Calculations on the reaction [C11H19O2]* + MoO2Cl2 → Cl* + [C11H19O2]MoO2Cl at a full inhibitor layer of 2,2,6,6-tetramethyl-3,5-heptanedione (enol) (bound by Hthd + NH2* → C11H19O2* + NH3; 1.7 per nm²), less one molecule per cell, on a-Si3N4 with an areal density of 4.3 per nm² for NH2 and 4.3 per nm² for NH (1.16 nm² slab cell, gas phase at 10 Pa) with transition-state theory on HSE06-D3(BJ)//r²SCAN+rVV10 (remark: not checked against measurements; its edge-sharing tetrahedra may be unusually reactive; one patch of a glass that a learned potential made; the reference layer relaxed to a lower form; the slab has a lower form; with estimated vibrations) yield a log10 of the rate constant of the reaction from the adsorbed state in s⁻¹ (400 °C) of -10.3. With transition-state theory on ωB97M-V//r²SCAN+rVV10, we obtain for the reaction O-H* + Hf(MeCp)2Me(OMe) → O-Hf(MeCp)2Me* + MeOH (Hf(MeCp)2Me(OMe) = methoxo(methyl)bis(methylcyclopentadienyl)hafnium) on a-SiO2 with a surface OH coverage of 4.1 per nm² (1.45 nm² slab cell, gas phase at 10 Pa) (remark: r2SCAN+rVV10 missed its lab check on sticking probabilities; one patch of a glass that a learned potential made; the reference surface relaxed to a lower form; the slab has a lower form) a log10 of the rate constant of the reaction from the adsorbed state in s⁻¹ (250 °C) of 4.2. Calculations on the reaction O-H* + Ru(chd)(CO)3 → O-Ru(CO)3(chd·H)* (Ru(chd)(CO)3 = tricarbonyl(1,3-cyclohexadiene)ruthenium) on a-Al2O3 with a surface OH coverage of 7.2 per nm² (1.11 nm² slab cell, gas phase at 10 Pa) with transition-state theory on optB88-vdW//r²SCAN+rVV10 (remark: r2SCAN+rVV10 missed its lab check on sticking probabilities; a lower path may exist; one patch of a glass that a learned potential made; the slab has a lower form; with estimated vibrations) yield a log10 of the rate constant of the reaction from the adsorbed state in s⁻¹ (250 °C) of -4.4. Calculations on the reaction HfCl4 → HfCl3* + Cl* at a full inhibitor layer of hexanethiol (bound by HexSH + OH* → C6H13S* + H2O; 4.2 per nm²), less one molecule per cell, on a-HfO2 with a surface OH coverage of 6.7 per nm² (1.19 nm² slab cell, gas phase at 10 Pa) with transition-state theory on optB88-vdW//r²SCAN+rVV10 (remark: not checked against measurements; an unconfirmed saddle; one patch of a glass that a learned potential made; with estimated vibrations) yield a log10 of the rate constant of the reaction from the adsorbed state in s⁻¹ (250 °C) of 3.0.